Computed values

Task: estimate the GGA-PBEsol result for a (001) thin film of LaSi (lanthanum monosilicide) (with a thickness of about 12 Å).
Answer: electronic density of states near the Fermi level (within about 0.2 eV) 0.934 states/eV per atom

Q: What does MS0 give for a (110) thin film of InAgPtSc (about 12 Å thick, with lithium in place of the outermost silver)?
A: The electronic density of states near the Fermi level (within about 0.2 eV) is 0.497 states/eV per atom.

Q: What does r²SCAN give for a (100)-oriented Nb6Ta surface (I4/mmm) (6.5 Å thick film) (remark: doubtful: the cells may differ in a second way, such as a distortion that only some of them made, so their differences needn't come from the stated change)?
A: The electronic density of states near the Fermi level (within about 0.2 eV) is 1.198 states/eV per atom.

Q: What does HSEsol give for a (0001) thin film of Co3Nb (about 14 Å thick, with iridium in place of the outermost cobalt)?
A: The electronic density of states near the Fermi level (within about 0.2 eV) is 0.502 states/eV per atom.

Q: What does HSE give for a (10-11)-oriented Cu6Pt surface (R-3m) (10.4 Å thick film)?
A: The electronic density of states near the Fermi level (within about 0.2 eV) is 0.244 states/eV per atom.

Q: What does HSE03 give for a (10-11)-oriented hexagonal hafnium diboride surface (19.2 Å thick film)?
A: The electronic density of states near the Fermi level (within about 0.2 eV) is 0.135 states/eV per atom.

Q: What does DFT-LDA give for Sc2In3 (P4/m)?
A: The electronic density of states near the Fermi level (within about 0.2 eV) is 0.742 states/eV per atom.

Task: estimate the GGA-PBEsol result for a (100)-oriented GaRh3 surface (Pmmn) (6.6 Å thick film).
Answer: electronic density of states near the Fermi level (within about 0.2 eV) 1.213 states/eV per atom

Q: What does HSEsol give for Zn4CuHf5 (P4/mmm)?
A: The electronic density of states near the Fermi level (within about 0.2 eV) is 0.514 states/eV per atom.

Q: What does HSE give for a (100)-oriented Pd6MnMg surface (I4mm) (7.8 Å thick film)?
A: The electronic density of states near the Fermi level (within about 0.2 eV) is 0.392 states/eV per atom, the spin polarization around the Fermi energy is -29.34 % and the maximum spin magnetic moment on a single atom is 4.505 μB.

Task: estimate the r²SCAN result for a (11-20)-oriented MoTaN2 surface (P-3m1) (5.7 Å thick film).
Answer: electronic density of states near the Fermi level (within about 0.2 eV) 0.501 states/eV per atom

Task: estimate the WC result for a (111)-oriented L12 NiFe3 surface (Pm-3m) (8.0 Å thick film).
Answer: electronic density of states near the Fermi level (within about 0.2 eV) 1.325 states/eV per atom, spin polarization around the Fermi energy -31.32 % and maximum spin magnetic moment on a single atom 2.657 μB

Q: What does GGA-PBEsol give for Ga4Ag5 (I4/mmm)?
A: The electronic density of states near the Fermi level (within about 0.2 eV) is 0.296 states/eV per atom.

Task: estimate the r²SCAN result for the (100) surface of USi2 (uranium disilicide) (I4_1/amd) (7.7 Å thick film).
Answer: electronic density of states near the Fermi level (within about 0.2 eV) 1.890 states/eV per atom

Q: What does GGA-PBEsol give for a (110)-oriented FeCo surface (Pm-3m) (5.9 Å thick film)?
A: The electronic density of states near the Fermi level (within about 0.2 eV) is 0.735 states/eV per atom, the spin polarization around the Fermi energy is -61.77 % and the maximum spin magnetic moment on a single atom is 2.834 μB.

Q: What does DFT-LDA give for a (10-11)-oriented AlB2-type yttrium diboride surface (P6/mmm) (11.4 Å thick film)?
A: The electronic density of states near the Fermi level (within about 0.2 eV) is 0.380 states/eV per atom.